tetragonal BaSr2Mg (space group #139) was studied in r²SCAN, where its dNN(Sr–Mg) equals 3.68 angstrom, its dNN(Ba–Mg) equals 3.71 angstrom and its Sr–Sr nearest-neighbor distance equals 4.29 angstrom.

Within r²SCAN, CaYRhPd (space group P4mm) is found to have a dNN(Y–Rh) of 2.89 angstrom, a dNN(Y–Pd) of 2.97 angstrom and a dNN(Ca–Rh) of 3.06 angstrom.

YSc7 (space group Fm-3m) was studied in r²SCAN, where its Sc–Sc nearest-neighbor distance equals 3.34 angstrom and its dNN(Y–Sc) equals 3.34 angstrom.

Within r²SCAN, orthorhombic CuAg14Au (space group #38) is found to have an Ag–Ag nearest-neighbor distance of 2.84 angstrom, a dNN(Cu–Ag) of 2.85 angstrom and a dNN(Ag–Au) of 2.86 angstrom.

Within r2SCAN+rVV10, triclinic C20H34N2NiO4P2S4 (space group #2) is found to have a dNN(N–Ni) of 2.08 angstrom.

cubic WNi4Pt (space group #216) was studied in r²SCAN, where its Ni–Ni nearest-neighbor distance equals 2.32 angstrom, its dNN(Ni–Pt) equals 2.72 angstrom and its dNN(W–Ni) equals 2.72 angstrom.

Within r2SCAN+rVV10, La6CuTe5 (space group C2/m) is found to have a dNN(La–Cu) of 3.02 angstrom and a dNN(La–Te) of 3.21 angstrom.

Within r²SCAN, cubic NbCoIrZn (space group #216) is found to have a dNN(Co–Zn) of 2.64 angstrom, a dNN(Nb–Co) of 2.64 angstrom and a dNN(Nb–Ir) of 2.64 angstrom.

orthorhombic V3WMn4 (space group #47) was studied in r²SCAN, where its dNN(V–Mn) equals 2.58 angstrom and its dNN(W–Mn) equals 2.59 angstrom.

orthorhombic KRhSnO4 (space group #74) was studied in r²SCAN, where its dNN(Rh–O) equals 2.09 angstrom, its dNN(Sn–O) equals 2.09 angstrom and its dNN(K–O) equals 2.37 angstrom.

monoclinic SrMg11Pd (space group #12) was studied in r²SCAN, where its dNN(Mg–Pd) equals 2.81 angstrom, its Mg–Mg nearest-neighbor distance equals 2.87 angstrom and its dNN(Sr–Mg) equals 3.62 angstrom.

Within r²SCAN, orthorhombic MoNi2Pd (space group #47) is found to have a Ni–Ni nearest-neighbor distance of 2.55 angstrom, a dNN(Mo–Ni) of 2.58 angstrom and a dNN(Ni–Pd) of 2.63 angstrom.

cubic CaSnF6 (space group #225) was studied in r²SCAN, where its dNN(Sn–F) equals 1.97 angstrom and its dNN(Ca–F) equals 2.25 angstrom.

Within r²SCAN, RaVN2 (space group Cmce) is found to have a dNN(V–N) of 1.83 angstrom and a dNN(Ra–N) of 2.86 angstrom.

triclinic Mn3CrSn2(PO4)6 (space group #1) was studied in r2SCAN+U, where its dNN(P–O) equals 1.49 angstrom, its dNN(Mn–O) equals 1.89 angstrom, its dNN(Cr–O) equals 1.92 angstrom and its dNN(Sn–O) equals 2.06 angstrom.

C8H2Ag5N5O9 (space group P-1) was studied in r2SCAN+rVV10, where its dNN(C–H) equals 1.08 angstrom, its dNN(O–N) equals 1.24 angstrom, its C–C nearest-neighbor distance equals 1.25 angstrom, its N–N nearest-neighbor distance equals 1.32 angstrom, its dNN(C–N) equals 1.35 angstrom and its dNN(Ag–C) equals 2.11 angstrom.

Within r2SCAN+rVV10, orthorhombic C6H7BrN2O2 (space group #43) is found to have a dNN(H–N) of 1.03 angstrom, a dNN(C–H) of 1.08 angstrom, a dNN(O–N) of 1.23 angstrom, a C–C nearest-neighbor distance of 1.38 angstrom and a dNN(H–Br) of 2.16 angstrom.

tetragonal Rh2CoGa (space group #123) was studied in r²SCAN, where its dNN(Rh–Ga) equals 2.56 angstrom and its dNN(Rh–Co) equals 2.59 angstrom.

Within r2SCAN+rVV10, monoclinic SnNbI6 (space group #12) is found to have a dNN(Nb–I) of 2.80 angstrom and a dNN(Sn–I) of 3.10 angstrom.

Within r2SCAN+rVV10, orthorhombic La2NI2F (space group #72) is found to have a dNN(La–N) of 2.33 angstrom, a dNN(La–F) of 2.58 angstrom and a dNN(La–I) of 3.37 angstrom.

Within r2SCAN+U+rVV10, triclinic CsPb2CrBr8 (space group #2) is found to have a dNN(Cr–Br) of 2.51 angstrom, a dNN(Pb–Br) of 2.91 angstrom and a dNN(Cs–Br) of 3.61 angstrom.

Within r2SCAN+rVV10, trigonal SrHgUBr6 (space group #163) is found to have a dNN(U–Br) of 2.79 angstrom, a dNN(Sr–Br) of 3.05 angstrom and a dNN(Hg–Br) of 3.48 angstrom.

Rh5In7 (space group I4mm) was studied in r²SCAN, where its dNN(Rh–In) equals 2.62 angstrom.

Within r²SCAN, monoclinic Y3Pd2Ga4 (space group #12) is found to have a dNN(Pd–Ga) of 2.50 angstrom and a dNN(Y–Ga) of 2.90 angstrom.

Within r²SCAN, CaAl12 (space group I4/mmm) is found to have an Al–Al nearest-neighbor distance of 2.67 angstrom and a dNN(Ca–Al) of 3.29 angstrom.

tetragonal AgGa2 (space group #140) was studied in r²SCAN, where its Ga–Ga nearest-neighbor distance equals 2.58 angstrom and its Ag–Ag nearest-neighbor distance equals 2.70 angstrom.

cubic Mg7Ag (space group #225) was studied in r²SCAN, where its dNN(Mg–Ag) equals 3.11 angstrom and its Mg–Mg nearest-neighbor distance equals 3.11 angstrom.

monoclinic Y4W2Al3C3 (space group #15) was studied in r²SCAN, where its dNN(W–C) equals 2.09 angstrom, its dNN(Y–C) equals 2.46 angstrom and its Al–Al nearest-neighbor distance equals 2.56 angstrom.

monoclinic AgBeF3 (space group #15) was studied in r²SCAN, where its dNN(Be–F) equals 1.51 angstrom and its dNN(Ag–F) equals 2.42 angstrom.

rhombohedral Tl3(SeO4)2 (space group #166) was studied in r2SCAN+rVV10, where its dNN(Se–O) equals 1.63 angstrom and its dNN(Tl–O) equals 2.56 angstrom.

Within r²SCAN, tetragonal PaRhIn5 (space group #123) is found to have a dNN(Rh–In) of 2.76 angstrom, an In–In nearest-neighbor distance of 2.94 angstrom and a dNN(Pa–In) of 3.24 angstrom.

KPb2ScCl8 (space group P2/m) was studied in r2SCAN+rVV10, where its dNN(Sc–Cl) equals 2.49 angstrom, its dNN(Pb–Cl) equals 2.79 angstrom and its dNN(K–Cl) equals 2.99 angstrom.